DFT results

We ran PBEsol ΔSCF on r2SCAN+rVV10 geometries on a C atom (in C11H20O2; bonded to 4 C; C-C 1.53 to 1.57 Å) of reacted 2,2,6,6-tetramethyl-3,5-heptanedione (enol) (inserted into a surface Si-N bond) on amorphous Si3N4 with NH2 and NH surface densities of 4.3 and 4.3 nm⁻², respectively (θ = 0.43 nm⁻²) (remark: not checked against measurements; one small patch, and a learned potential made the glass; the surface is metastable, as it has a lower form; other products may be lower) and found that its core-level C 1s binding-energy shift (relative to C bonded to 4 C in gaseous Hthd, 1.53, 1.53, 1.54 and 1.54 Å from its heavy neighbours) is -1.70 eV.

When a C atom (in C2H5Ga; bonded to 2 H, C and Ga) of reacted GaEt3 (split into C2H5Ga (on Ir) and 2 × C2H5 (on Ir)) on clean (111) surface of iridium (θ = 0.98 nm⁻²) is calculated with r2SCAN ΔSCF on r2SCAN+rVV10 geometries (remark: not checked against measurements; other products may be lower), the core-level C 1s binding-energy shift (relative to C bonded to 2 H, C and Ga in gaseous GaEt3, after adding the adsorbate-free surface's work function) is -0.27 eV, the initial-state part of the C 1s shift (relative to C bonded to 2 H, C and Ga in gaseous GaEt3, after adding the adsorbate-free surface's work function) is 1.77 eV and the final-state (screening) part of the C 1s shift (relative to C bonded to 2 H, C and Ga in gaseous GaEt3, after adding the adsorbate-free surface's work function) is -2.04 eV.

When a C atom (bonded to 2 H and 2 C; one of 2 alike) of intact adsorbed BuOH on clean (110) surface of tungsten (θ = 0.88 nm⁻²) is calculated with r2SCAN ΔSCF on r2SCAN+rVV10 geometries (remark: not checked against measurements), the core-level C 1s binding-energy shift (relative to C bonded to 2 H and 2 C in gaseous BuOH, a mean over 2 such atoms, after adding the adsorbate-free surface's work function) is -0.47 eV, the initial-state part of the C 1s shift (relative to C bonded to 2 H and 2 C in gaseous BuOH, a mean over 2 such atoms, after adding the adsorbate-free surface's work function) is 1.54 eV and the final-state (screening) part of the C 1s shift (relative to C bonded to 2 H and 2 C in gaseous BuOH, a mean over 2 such atoms, after adding the adsorbate-free surface's work function) is -2.01 eV.

We ran PBEsol ΔSCF on r2SCAN+rVV10 geometries on a C atom (in C4H12NSi; bonded to 3 H and C; one of 2 alike) of the adsorbed product of the step O-H* + SiH2(NEt2)2 → O-SiH2(NEt2)* + HNEt2 on hydroxylated (-111) surface of monoclinic HfO2 with 2.3 terminal and 2.3 bridging OH groups per nm² (θ = 0.76 nm⁻²) (remark: not checked against measurements; the product may have lower forms) and found that its core-level C 1s binding-energy shift (relative to C bonded to 3 H and C in gaseous SiH2(NEt2)2) is -0.47 eV.

We ran PBEsol ΔSCF on r2SCAN+rVV10 geometries on a C atom (bonded to O and 2 C; one of 2 alike) of intact adsorbed acetylacetone (enol) on amorphous Al2O3 surface with F at an areal density of 7.2 atoms/nm² (θ = 0.90 nm⁻²) (remark: not checked against measurements; one small patch, and a learned potential made the glass; the surface is metastable, as it has a lower form; less sure, as electrons probably drifted into a level that the hole pulls down) and found that its core-level C 1s binding-energy shift (relative to C bonded to O and 2 C in gaseous Hacac, C-O 1.25 Å, C-C 1.43 to 1.50 Å) is 0.96 eV.

We ran r2SCAN ΔSCF on r2SCAN+rVV10 geometries on a C atom (bonded to 2 C and 2 Co) of intact adsorbed dicobalt hexacarbonyl tert-butylacetylene on surface-hydroxylated m-ZrO2(-111) (4.5 OH_br/nm²) (θ = 0.75 nm⁻²) (remark: not checked against measurements; at best metastable, as a reacted form is lower; less sure, as electrons probably drifted into a level that the hole pulls down) and found that its core-level C 1s binding-energy shift (relative to C bonded to 2 C and 2 Co in gaseous CCTBA) is -0.69 eV and its final-state (screening) part of the C 1s shift (relative to C bonded to 2 C and 2 Co in gaseous CCTBA) is -0.86 eV.

We ran HSE06 ΔSCF on r2SCAN+rVV10 geometries on a C atom (bonded to H, C and N; one of 2 alike) of intact adsorbed imidazole on amorphous SiO2 surface with F at an areal density of 4.1 atoms/nm² (θ = 0.69 nm⁻²) (remark: not checked against measurements; one small patch, and a learned potential made the glass; the surface is metastable, as it has a lower form) and found that its core-level C 1s binding-energy shift (relative to C bonded to H, C and N in gaseous imidazole, a mean over 2 such atoms) is 1.14 eV.

We ran RPBE ΔSCF on r2SCAN+rVV10 geometries on a C atom (bonded to 2 H, N and C; one of 2 alike) of intact adsorbed SiH3(NEt2) on bare Cu(111) (coverage 1.14 per nm²) (remark: not checked against measurements) and found that its core-level C 1s binding-energy shift (relative to C bonded to 2 H, N and C in gaseous SiH3(NEt2), after adding the adsorbate-free surface's work function) is -1.03 eV.